Computed values

* Ru(0001) (clean surface), full inhibitor layer of imidazole (bound by imidazole → C3H3N2* + ½ H2), 4.4 molecules per nm² in a 1.57 nm² surface cell: r2SCAN+rVV10 (remark: this form may be reached only by further steps) work function 4.56 eV
* W(110)-(2×1)-O (0.5 ML, threefold hollow sites), inhibitor layer of aniline (bound by aniline → C6H6N* + ½ H2), 0.6 molecules per nm² in a 1.70 nm² surface cell: r2SCAN+rVV10 work function 4.49 eV
* bare Rh(111), inhibitor layer of butanethiol (bound by BuSH → C4H9S* + ½ H2), 0.99 nm² cell, 1.0 molecules per nm²: r2SCAN+rVV10 work function 4.23 eV
* Mo(110) (clean surface), full inhibitor layer of 1-hexene (bound by BuCHCH2 → BuCHCH2*), 3.3 molecules per nm² in a 1.54 nm² surface cell: r2SCAN+rVV10 (remark: another form of the layer is likelier) work function 3.20 eV